[PBEsol on HSE06 geometries] α-quartz SiO2 (space group P3221), B on Si's site next to interstitial F, charge -1, spin 1/2, about C1 symmetry, nucleus: O with 2 Si at 1.68 to 1.85 Å, 2.01 Å from the atom with the most spin (remark: the sign means little, as η is near 1): quadrupole coupling eQVzz/h of ¹⁷O = 7.09 MHz